CrPt5P in P4/mmm, spins ferromagnetic by r2SCAN meta-GGA → volume 15.1 Å³/atom
monoclinic Ge3As2Sb in C2/m, monoclinic, +1.5% biaxial strain in the (001) plane by r²SCAN+D3(BJ) → volume 25.6 Å³/atom
triclinic C10H4O2Se4 in P-1, triclinic by r²SCAN+D3(BJ) (remark: doubtful: the cell isn't fully relaxed) → volume 13.9 Å³/atom
Ti2Cu3Ag3 in Pmm2, +2.4% biaxial strain in the (001) plane by MACE-MPA-0 (machine-learned potential) → volume 15.8 Å³/atom